Computed values

- PtNiSi (I-4m2), neutral Pt vacancy, 24-atom cell: DFT-PBE density of states within about 0.4 eV of the Fermi level 0.467 states/eV per atom
- W3NbSe8 (No. 25), neutral vacant Se site (site 1 of 4), 24-site supercell: DFT-PBEsol density of states within about 0.4 eV of the Fermi level 0.198 states/eV per atom
- Ti2ZrN3 (No. 164): PBEsol+SOC density of states within about 0.4 eV of the Fermi level 0.387 states/eV per atom
- delta-HfN: rev-vdW-DF2 density of states within about 0.4 eV of the Fermi level 0.298 states/eV per atom